DFT results

Compound  Space group  Functional  Lowest optical phonon at Γ (negative if imaginary) by r2SCAN+U [cm⁻¹]  Highest phonon at Γ without the LO shift by r2SCAN+U [cm⁻¹]  Lowest phonon among the waves that double the cell (negative if imaginary) by r2SCAN+U [cm⁻¹]  Most imaginary phonon (negative, or 0 if there is none) by r2SCAN+U [cm⁻¹]  Top of the phonon spectrum by r2SCAN+U [cm⁻¹]  Mean phonon frequency by r2SCAN+U [cm⁻¹]  expt.
orthorhombic VO2  #31  harmonic phonons (r²SCAN+U, with PBEsol+U's Born charges)  155  814  81  0  838  385  VO2 (low-temperature phase, P21/c): highest zone-centre phonon 710 cm⁻¹ (infrared-active, E perpendicular to a_m, infrared spectroscopy)